Calculated properties

Calculations on CsCl-type LaIn with r2SCAN+rVV10 yield a density of 6.92 g/cm^3, a decomposition energy ΔE$_{d}$ (compound minus competing phases) of 21 meV per atom, an E$_{coh}$ of 4.08 eV atom⁻¹ and a DOS at the Fermi level of 0.41 per eV per atom.
With rev-vdW-DF2, we obtain for rhombohedral Sb$_{2}$Se$_{2}$S [R3m] a density of 5.50 g/cm^3 and a decomposition energy ΔE$_{d}$ (compound minus competing phases) of 23 meV per atom.
Calculations on tetragonal intermetallic LiCu$_{4}$Zn$_{8}$ [I4/mmm] with r2SCAN+rVV10 yield a density of 7.37 g/cm^3, a decomposition energy ΔE$_{d}$ (compound minus competing phases) of 21 meV per atom, an E$_{coh}$ of 2.55 eV atom⁻¹ and a DOS at the Fermi level of 0.22 per eV per atom.
With DFT-r2SCAN, we obtain for Zr4Si3Sb5 [P-4m2] a density of 6.87 g/cm^3, a decomposition energy ΔE$_{d}$ (compound minus competing phases) of 27 meV per atom, an E$_{coh}$ of 4.75 eV atom⁻¹ and a DOS at the Fermi level of 0.29 per eV per atom.
With DFT-r2SCAN, we obtain for orthorhombic potassium gallium antimonide (KGaSb$_{4}$) [Pnma] a density of 4.92 g/cm^3, a decomposition energy ΔE$_{d}$ (compound minus competing phases) of -45 meV per atom and an E$_{coh}$ of 2.63 eV atom⁻¹.
With r2SCAN+rVV10, we obtain for tetragonal titanium tantalum selenide (TiTaSe) [P4/nmm] (spin polarisation off) a density of 9.14 g/cm^3, an E$_{coh}$ of 5.85 eV atom⁻¹ and a DOS at the Fermi level of 0.779 per eV per atom.
Calculations on tetragonal Ag$_{6}$GeO$_{4}$(SeO$_{4}$) [I4$_{1}$/amd] with DFT-r2SCAN yield a density of 6.70 g/cm^3, a decomposition energy ΔE$_{d}$ (compound minus competing phases) of -9 meV per atom and an E$_{coh}$ of 3.55 eV atom⁻¹.
With DFT-r2SCAN, we obtain for cubic intermetallic GdIn$_{3}$ [Pm$\bar{3}$m] a density of 8.38 g/cm^3, a decomposition energy ΔE$_{d}$ (compound minus competing phases) of -108 meV per atom, an E$_{coh}$ of 3.33 eV atom⁻¹ and a DOS at the Fermi level of 0.46 per eV per atom.
Calculations on Pb27CrSn8Te36 [Amm2] with r2SCAN+rVV10 yield a density of 7.71 g/cm^3, a decomposition energy ΔE$_{d}$ (compound minus competing phases) of 17 meV per atom and an E$_{coh}$ of 3.28 eV atom⁻¹.
Calculations on rhombohedral Ti$_{2}$SbTe$_{2}$ [R$\bar{3}$m] with r2SCAN+D4 yield a density of 6.16 g/cm^3, a decomposition energy ΔE$_{d}$ (compound minus competing phases) of 72 meV per atom and a DOS at the Fermi level of 0.62 per eV per atom.
Calculations on orthorhombic thallium erbium telluride (TlEr$_{3}$Te$_{2}$) [Immm] with r2SCAN+rVV10 yield a density of 9.44 g/cm^3, a decomposition energy ΔE$_{d}$ (compound minus competing phases) of -7 meV per atom and a DOS at the Fermi level of 0.22 per eV per atom.
With r2SCAN+rVV10, we obtain for rhombohedral calcium indium bromide (Ca$_{3}$In$_{2}$Br$_{8}$) [R$\bar{3}$m] a density of 3.51 g/cm^3, a decomposition energy ΔE$_{d}$ (compound minus competing phases) of 36 meV per atom and an E$_{coh}$ of 3.62 eV atom⁻¹.
Calculations on Mn2Ge3O8 [C2/m] with r2SCAN+U yield a density of 5.43 g/cm^3 and a decomposition energy ΔE$_{d}$ (compound minus competing phases) of 4 meV per atom.
Calculations on orthorhombic intermetallic BaRhSn$_{4}$ [Cmcm] with DFT-r2SCAN yield a density of 7.60 g/cm^3, a decomposition energy ΔE$_{d}$ (compound minus competing phases) of 44 meV per atom, an E$_{coh}$ of 3.93 eV atom⁻¹ and a DOS at the Fermi level of 0.41 per eV per atom.
Calculations on orthorhombic rubidium titanium tantalum oxide (RbTiTaO$_{5}$) [Pnma] with DFT-r2SCAN yield a density of 5.59 g/cm^3, a decomposition energy ΔE$_{d}$ (compound minus competing phases) of -11 meV per atom and an E$_{coh}$ of 6.51 eV atom⁻¹.
Calculations on monoclinic Pr$_{15}$BiI$_{16}$O$_{80}$ [C2] with DFT-r2SCAN yield a density of 5.60 g/cm^3 and a decomposition energy ΔE$_{d}$ (compound minus competing phases) of 62 meV per atom.
With r2SCAN+rVV10, we obtain for tetragonal intermetallic Eu$_{2}$Y [I4/mmm] a density of 5.79 g/cm^3, a decomposition energy ΔE$_{d}$ (compound minus competing phases) of 53 meV per atom, an E$_{coh}$ of 2.99 eV atom⁻¹ and a DOS at the Fermi level of 1.14 per eV per atom.
Calculations on monoclinic LiAgV$_{2}$O$_{4}$F$_{4}$ [P2/c] with r2SCAN+rVV10 yield a density of 4.42 g/cm^3, a decomposition energy ΔE$_{d}$ (compound minus competing phases) of -32 meV per atom and an E$_{coh}$ of 5.06 eV atom⁻¹.
With DFT-r2SCAN, we obtain for orthorhombic Ag$_{3}$AsSe$_{4}$ [Pmn2$_{1}$] a density of 5.86 g/cm^3, a decomposition energy ΔE$_{d}$ (compound minus competing phases) of 25 meV per atom and an E$_{coh}$ of 2.81 eV atom⁻¹.
Calculations on triclinic Ga$_{8}$P$_{8}$PoSe$_{31}$ [P1] with optB86b-vdW yield a density of 4.30 g/cm^3 and a decomposition energy ΔE$_{d}$ (compound minus competing phases) of 37 meV per atom.
Calculations on VFe6Ge [P4/mmm] with DFT-r2SCAN yield a density of 8.06 g/cm^3, a decomposition energy ΔE$_{d}$ (compound minus competing phases) of 29 meV per atom, an E$_{coh}$ of 4.65 eV atom⁻¹ and a DOS at the Fermi level of 0.39 per eV per atom.
Calculations on triclinic Zr$_{15}$O$_{29}$(TeO$_{3}$) [P1] with DFT-r2SCAN yield a density of 5.82 g/cm^3, a decomposition energy ΔE$_{d}$ (compound minus competing phases) of 14 meV per atom and an E$_{coh}$ of 7.28 eV atom⁻¹.
Calculations on rhombohedral Sn$_{5}$Te$_{4}$Se [R$\bar{3}$m] with vdW-DF-cx yield a density of 6.45 g/cm^3, a decomposition energy ΔE$_{d}$ (compound minus competing phases) of 4 meV per atom and a DOS at the Fermi level of 0.01 per eV per atom.
With r2SCAN+rVV10, we obtain for tetragonal Cd$_{2}$GeSiP$_{4}$ [I$\bar{4}$] a density of 4.31 g/cm^3, a decomposition energy ΔE$_{d}$ (compound minus competing phases) of 0 meV per atom and an E$_{coh}$ of 3.43 eV atom⁻¹.